Computed values

At the PBE level, the (010) surface plane of TaNb5P6 in Imm2 (5.0 Å slab) shows a density of states within about 0.2 eV of the Fermi level of 0.912 states/eV per atom. According to r2SCAN, a two-dimensional structure of 6R-TaS2 (2 ML) has a density of states within about 0.2 eV of the Fermi level of 0.577 states/eV per atom.